First-principles data

When a primary knock-on tungsten atom in WS$_2$ (2H, struck atom bonded to 6 S, 150-atom supercell, T = 0 K, r2SCAN+rVV10 lattice, kick direction near 3° off [10$\bar{1}$0], 65° from pointing at a bonded neighbour, straight-line path 1.4 Å from the W atom 2.8 Å in front) is calculated with r2SCAN molecular dynamics, the largest single-atom E$_{kin}$ excluding the struck atom, following a recoil of 88.7 eV is 19.0 eV and the largest single-atom E$_{kin}$ excluding the struck atom, following a recoil of 106 eV is 31.2 eV. We ran HSE06 ΔSCF on r2SCAN+rVV10 geometries on an O atom (in CHCuO2; bonded to C and Cu; one of 2 alike) of the adsorbed product of the step O-Cu(hfac)* + HCOOH → O-Cu(O2CH)* + Hhfac (earlier: Cu(hfac)2 binds at O-H and loses hfac as Hhfac) on low-cristobalite SiO$_2$ (101) facet terminated by single silanols at 4.9/nm² (surface coverage 0.61 nm⁻²) (remark: its lab check passed, but had no case like this; the product may have lower forms) and found that its O 1s BE (vs. E$_{vac}$ of the adsorbate-free surface, one-point calibration to experiment) is 537.87 eV and its O 1s BE shift from the substrate signal is -0.09 eV. When Mg at the Rh(111)/β-Si$_3$N$_4$(0001) coincidence interface (one impurity atom per 1.56 nm², near-coincidence match of 25:3 surface cells, in-plane rotation 30°, misfit accommodated by straining Si$_3$N$_4$ 2% and 2%) is calculated with RPBE (remark: the same calculation in r2SCAN missed its lab check; an idealized interface, with no sites tried inside the Si3N4; the fracture surfaces are metastable), the Rice-Wang strengthening energy per solute atom (positive = strengthening, negative = embrittling), solute remaining on the Rh surface is 0.06 eV. We ran HISS on the C_Si–F complex near the interface between SiO$_2$ and the polar faces of 4H-SiC (4H-SiC(0001) Si-face/SiO$_2$, interface no. 1, 3.2 Å on the semiconductor side) (remark: one site in one model; its depth differs with its charge; not checked against measurements) and found that its passivation reaction energy referenced to F$_2$ molecules, with the Fermi level at midgap of 4H-SiC (negative = exothermic) is -0.37 eV and its ΔE$_r$ of passivation by HF releasing 1/2 H$_2$ (ΔE$_r$ < 0 exothermic), E$_F$ = midgap of 4H-SiC is 2.67 eV. We ran r2SCAN on r2SCAN+rVV10 geometries on a C atom (bonded to H, 2 C and O) of intact adsorbed AlMe2(OiPr) on Si(100)-(2×1), with one F on each dimer atom (coverage 0.85 per nm²) (remark: at best metastable, as a reacted form is lower; less sure, as electrons probably drifted into a level that the hole pulls down) and found that its atoms-in-molecules (AIM) charge on C with the core vacancy present and its charge counted is -0.67 e and its Bader electrons gained by the adsorbate upon core-hole creation (overestimates the charge transfer) is 0.22. We ran DD-r2SCAN on substitutional tungsten (W$_{\mathrm{C}}$) in diamond (C) (overall spin moment 2 μB when the defect charge is 0, 1 μB when it is -1) (remark: such values missed their lab check) and found that its vertical emission energy for radiative electron capture at charge state 0 is 1.07 eV, its vertical excitation energy from the defect level to the CBM, initial charge state -1 is 1.13 eV, its vertical emission energy for radiative capture of a hole by the defect in charge state -1 is 4.46 eV and its vertical excitation energy from the VBM to the defect level, initial charge state 0 is 4.51 eV. We ran PBE0-D3(BJ) on r2SCAN+rVV10 geometries on the reaction Ta-O + HBr → Ta-Br + H-O of one molecule with one Ta-O bond in glassy Ta$_2$O$_5$ (at a typical Ta–O–Ta linkage of 135°, breaking bond 1.93 Å, target Ta bonded to 5 O, leaving O to 2 Ta) (remark: not checked against measurements; a learned potential made the glass; other bonds change too; the search is unsure in glasses with a metal; includes a lasting rearrangement of the glass) and found that its energy of the pre-reaction complex relative to the gas-phase molecule and the bare glass is 2.67 eV. When the gas-phase protolysis RuOF4 + (CH3)2NNH2 → RuO(CH3N(CH3)NH)F3 + HF is calculated with PW6B95-D3(BJ)//ωB97X-D3(BJ) (remark: the same calculation in ωB97M-V missed its lab check on activation energies), the enthalpy barrier at 298 K with respect to the free reactants on the singlet potential energy surface is -86.2 kJ/mol. We ran harmonic transition-state theory on rev-vdW-DF2 on the reaction Ir(hfac)(CO)$_2$* → Ir(CF$_3$C(O)CC(CF$_3$)O)(CO)$_2$* + H* on Ir(111) precovered with 11.2 Al per nm² (1.61 nm² cell, hfac: hexafluoroacetylacetonate) (remark: this method missed its lab check on clean surfaces' barriers; the surface itself rearranges; it may split as it lands; the layer rearranges into a higher form than its reference, and a lower one may exist; the search may have missed a lower arrangement of the layer; only an estimate, as no saddle converged; may be too fast, as any rise to the separated fragments isn't counted; further bonds break past the saddle) and found that its log10 of the forward rate constant in s⁻¹ at 200 °C is -9.0, its log10 of the forward rate constant in s⁻¹ at 300 °C is -5.0 and its log10 of the forward rate constant in s⁻¹ at 400 °C is -2.2. We ran PBEsol on r2SCAN geometries on Pt migration by the vacancy mechanism in NbSi2 in P6222 (on Nb's site, paired with a vacancy of Nb) (remark: the same calculation in r2SCAN missed its lab check; an upper bound) and found that its extrinsic diffusion activation energy (fixed vacancy concentration) is 4.61 eV. When the silicon-calcium pair (Si$_{\mathrm{Ga}}$–Ca$_{\mathrm{Ga}}$) in wurtzite GaN in P6$_3$mc (charge +1, spin 1/2, about C1 symmetry, nucleus: Ga with 4 N at 1.94 to 1.95 Å, 3.38 Å from the atom with the most spin) is calculated with HSE06 (remark: the isotropic part lacks core polarization), the smallest-magnitude principal value of the ⁶⁹Ga hyperfine tensor is -10.4 MHz, the ⁶⁹Ga A-tensor eigenvalue of intermediate magnitude is -11.8 MHz and the ⁶⁹Ga A-tensor eigenvalue of largest magnitude is -12.3 MHz. When W on Hf's site next to a vacancy of O in monoclinic HfO2 in P21/c (charge +1, spin 1/2, on the O site with 4 Hf at a mean 2.20 Å, about C1 symmetry, nucleus: Hf with 6 O at 2.00 to 2.23 Å, 3.48 Å from the atom with the most spin) is calculated with r2SCAN on HSE06 geometries (remark: hardly checked against measurements for such a metal; the isotropic part lacks core polarization), the ¹⁷⁷Hf Fermi contact hyperfine interaction is -10.6 MHz and the ¹⁷⁷Hf anisotropic hyperfine parameter b (A∥ = a + 2b) is -0.82 MHz. When gaseous AsH(iPr) (name: hydrido(isopropyl)arsenic) is calculated with binary-encounter-Bethe (BEB) theory on Hartree-Fock orbitals with an ωB97M-V threshold (remark: this method missed its lab check), the maximum total ionisation cross section by electron impact is 12.5 Å². When the reaction SiH2I* → SiH2* + I* on Si-terminated ZrSi2(021) (axes c < a < b) is calculated with r2SCAN+rVV10//rev-vdW-DF2 (remark: not checked against measurements; a pose with a barely broken bond is lower), the reaction energy with each species adsorbed separately is -0.91 eV. When an added Si atom (bonded to 1 O at 1.76 Å, 2 Ti at 2.57 to 2.59 Å and 1 Zr at 2.81 Å; 2.1 Å into the orthorhombic Hf0.5Zr0.5O2 from the electrode's outer plane that the polarization points towards) at Si on Zr's site (2.1 Å into the orthorhombic Hf0.5Zr0.5O2 from the electrode's outer plane that the polarization points towards) in a stack of TiN(111)/orthorhombic Hf$_{0.5}$Zr$_{0.5}$O$_2$/TiN(111) stack is calculated with r2SCAN ΔSCF (remark: atoms' shifts narrowly missed their lab check; one small model of the interface; includes a wider rearrangement of the stack; atoms move off their sites; the stack's own moments are left out; the oxide's binding energies are probably too high), the Si 2p BE (vs. E$_F$, calibrated to one measured line) is 99.60 eV. When one Cl atom replacing one O atom in amorphous In-Ga-Zn oxide (In:Ga:Zn atomic ratio 5:1:3) (site mean) is calculated with DD-PBE0 + transition-state theory with r2SCAN prefactors (remark: a learned potential made the glass; not checked against measurements; a lower hop is often missed; one hop doesn't show how mobile it is), the decimal logarithm of the per-second rate for Cl hopping to another site over the lowest barrier, charge +1, at 100 °C is -4.4, the decimal logarithm of the per-second rate for Cl hopping to another site over the lowest barrier, charge +1, at 250 °C is 0.6 and the decimal logarithm of the per-second rate for Cl hopping to another site over the lowest barrier, charge +1, at 400 °C is 3.3. When the vacancy-germanium pair (V$_{\mathrm{La}}$–Ge$_{\mathrm{La}}$) in hexagonal La$_2$O$_3$ (charge -1, spin 1/2, about C1 symmetry, nucleus: Ge with 4 O at 1.76 to 1.79 Å, part of the defect, 3.37 Å from the atom with the most spin) is calculated with PBEsol on HSE06 geometries (remark: this charge is never the stable one; the isotropic part lacks core polarization), the a$_{iso}$(⁷³Ge) is 3.32 MHz and the anisotropic ⁷³Ge hyperfine coupling constant b (A∥ = a + 2b) is -0.11 MHz. When the oxygen-beryllium pair (O$_{\mathrm{P}}$–Be$_{\mathrm{In}}$) in zincblende InP in F$\bar{4}$3m (charge-state-specific ground-state geometry) is calculated with DD-r2SCAN, the minimum principal component of the elastic dipole tensor for q = 0 (positive = expansive) is -18.0 eV, the intermediate eigenvalue of the elastic dipole tensor in charge state 0 (positive for lattice expansion) is -18.0 eV and the largest principal value of the elastic dipole tensor in charge state 0 (positive for lattice expansion) is -5.4 eV. When Zr on Ga's site in zinc-blende GaAs in F-43m (charge 0, spin 1/2, about D2 symmetry, nucleus: Zr with 4 As at 2.61 Å, part of the defect and with the most spin) is calculated with DD-PBE0 on HSE06 geometries (remark: hardly checked against measurements for such a metal; the orbital term is left out, and may be large; the isotropic part lacks core polarization), the b(⁹¹Zr) (axial hf coupling, A∥ = a + 2b) is 15.5 MHz. We ran ωB97X-D3(BJ) (ωB97X-V for some structures) on the gas-phase oxidative addition Ru(PhEt) + CH4 → RuH(PhEt)(CH3) (PhEt: ethylbenzene) and found that its entropy change of the reaction at 298 K and 1 bar is -152.3 J/(mol K) and its zero-point vibrational energy contribution to the heat of reaction is 3.1 kJ/mol. We ran r²SCAN on an O atom (bonded to 1 In and 2 Ga; 3.36 Å from the defect) at interstitial H (charge +1; as a hydroxyl; nearest metals In at 2.4 Å, In at 2.4 Å, In at 2.7 Å, Ga at 2.7 Å and Ga at 2.9 Å) in amorphous InGaO_x (In/Ga = 2/1) (remark: not checked against measurements; a learned potential made the glass; without the cell's charged background, about 0.2 eV higher per unit of positive charge; with the core hole its sign may differ) and found that its initial-state O 1s core-level binding energy shift relative to the O average in the defect-free film is -0.12 eV and its initial-state ΔBE(O 1s) vs. the same atom without the defect is 0.02 eV. We ran RPBE on r2SCAN geometries on one impact of a neutral 25 eV Ar atom on molybdenum (110) with 0.5 monolayer of adsorbed oxygen in threefold hollow sites, forming a (2×1) superstructure (θ$_{in}$ = 0°, aimed 0.1 Å from the topmost atom, here O, along a line 0.10 Å from O 1.1 Å above the top and 1.65 Å from Mo in the top level, surface at 0 K, at peak projectile force) (remark: not checked against measurements; one trajectory, not a mean) and found that its potential energy referenced to the undisturbed surface and a distant projectile is 12.01 eV. We ran r2SCAN+rVV10 on H-terminated 4H-SiC(0001) (one H per top Si) with 12.2 H per nm² replaced by Cl (cell area 0.98 nm²) (remark: a rebuilt layer, which a real surface needn't reach; on the hexagonally stacked one of this polytype's two terraces; this method missed its lab check on level shifts) and found that its valence band maximum of the slab's upper half relative to vacuum is -6.38 eV and its conduction band edge of the slab's upper half on the absolute (vacuum) scale is -4.38 eV. We ran HSE06 (relaxed in HSE06) + transition-state theory with r2SCAN prefactors on an interstitial N2 molecule in amorphous Ga-Zn oxide (Ga:Zn = 1:1) (mean over sites beside voids) (remark: a learned potential made the glass; not checked against measurements; a lower hop is often missed; one hop doesn't show how mobile it is) and found that its decimal logarithm of the lowest-barrier N$_2$ hopping rate per second at 100 °C, charge 0 is -8.6, its decimal logarithm of the lowest-barrier N$_2$ hopping rate per second at 250 °C, charge 0 is -2.6 and its decimal logarithm of the lowest-barrier N$_2$ hopping rate per second at 400 °C, charge 0 is 0.7. We ran r²SCAN on a Ga vacancy near the interface of SiO$_2$ on the polar faces of Al$_{0.25}$Ga$_{0.75}$N (at 5.8 Å into Al$_{0.25}$Ga$_{0.75}$N off interface 1, the Al$_{0.25}$Ga$_{0.75}$N (0001) metal-polar face bordering SiO$_2$, with bonds to 4 N) (remark: one site in one model; a broken-symmetry spin state; the same calculation in HSE06 missed its lab check) and found that its spacing of the (q/q−1) and (q+1/q) charge transition levels, U_eff = ε(q/q−1) − ε(q+1/q), at q = 0 is 0.80 eV. We ran transition-state theory on r2SCAN+rVV10 on one Ar atom in glassy SiO_x at x = 1.5 (Si$_{44}$O$_{66}$ structural model) (at one cell's bottleneck, in a ring of 8 Si and 7 O atoms, centred 2.11 Å from the nearest atom of the undisturbed glass, closest contact Ar to O 2.58 Å) (remark: not checked against measurements; the glass is a bond-switching model; uncertain by an order of magnitude or more; a real film may be far more permeable) and found that its decimal logarithm of the permeability P (mol m⁻¹ s⁻¹ Pa⁻¹) of that simulation cell in the dilute-gas limit at 25 °C is -33.9, its decimal logarithm of the permeability P (mol m⁻¹ s⁻¹ Pa⁻¹) of that simulation cell in the dilute-gas limit at 200 °C is -26.6, its decimal logarithm of the permeability P (mol m⁻¹ s⁻¹ Pa⁻¹) of that simulation cell in the dilute-gas limit at 400 °C is -22.9 and its decimal logarithm of the permeability P (mol m⁻¹ s⁻¹ Pa⁻¹) of that simulation cell in the dilute-gas limit at 900 °C is -19.1. We ran r²SCAN on an O atom (bonded to 2 In and 2 Ga; 3.13 Å from the defect) at interstitial H (charge -1; as H on metal; nearest metals Ga at 1.8 Å, In at 1.9 Å, Ga at 2.6 Å, In at 2.8 Å and Zn at 3.5 Å) in amorphous InGaZnO4 (cooled at 3 K/ps) (remark: not checked against measurements; a learned potential made the glass; usually not the lowest form at this charge; includes a lasting rearrangement of the glass; without the cell's charged background, about 0.2 eV higher per unit of positive charge; with the core hole its sign may differ) and found that its initial-state O 1s core-level binding energy shift relative to the O average in the defect-free film is 0.78 eV and its initial-state ΔBE(O 1s) vs. the same atom without the defect is 0.05 eV. When an O atom (of a hydroxyl; neighbours Ga at 2.10 Å (which has 6 O), In at 2.29 Å (6 O), Zn at 2.32 Å (5 O); H at 0.989 Å; 0.99 Å from the defect) at interstitial H (charge +1; as a hydroxyl; nearest metals Ga at 2.5 Å, Zn at 2.6 Å, Zn at 2.8 Å, In at 2.9 Å and In at 2.9 Å) in amorphous oxide with a metal composition of In:Ga:Zn = 2:3:1 (1 eV broadening applied, energy calibrant: measured ZnO peak) is calculated with LAK with a full core hole on r2SCAN geometries (remark: not checked against measurements; a learned potential made the glass), the cross section at the 1st of 2 maxima in the O K-edge NEXAFS spectrum is 1.13 Mb and the O K-edge absorption cross section at the 2nd of 2 peaks is 1.31 Mb. When a freestanding (0001) thin film (t = 0.79 nm) of Co in P6$_3$/mmc (4 atomic layers thick, top surface covered by an ordered nitrogen overlayer at 9.6 atoms nm⁻²) is calculated with PBEsol (remark: not checked against measurements), the energy of adsorption per nitrogen atom from 1/2 N$_2$, negative when bound, neglecting zero-point vibrations is -0.30 eV. When chromium incorporated on the aluminum sublattice (Cr$_{\mathrm{Al}}$) in wurtzite AlN (charge -2, spin 5/2, about C3v symmetry, nucleus: Al with 4 N at 1.82 to 1.91 Å, 3.16 Å from the atom with the most spin, mean of 3 alike) is calculated with HSE06 (remark: the isotropic part lacks core polarization), the aluminum-27 A-tensor principal value closest to zero is 2.36 MHz, the intermediate-magnitude principal value of the ²⁷Al hyperfine tensor is 2.75 MHz and the largest-magnitude principal value of the ²⁷Al hyperfine tensor is 4.10 MHz. When gaseous MgCp(OtBu) (name: (tert-butoxo)(cyclopentadienyl)magnesium) is calculated with B2GP-PLYP-D3(BJ)//ωB97X-D3(BJ) (remark: not checked against measurements; the ion is at best metastable), the adiabatic EA is 0.02 eV and the vertical electron detachment energy of the anion is 0.79 eV. When dissolved Be in Mo2C in Pbcn (rich limits set by the pure elements or spontaneous vacancies, ignoring other compounds) is calculated with RPBE on r2SCAN geometries (remark: the same calculation in r2SCAN missed its lab check), the Q (V_Mo mechanism, equilibrium, Mo-rich, from the most stable site) is 4.57 eV and the C-rich equilibrium activation enthalpy of diffusion via V_Mo, with its most stable site as the zero of energy is 4.29 eV.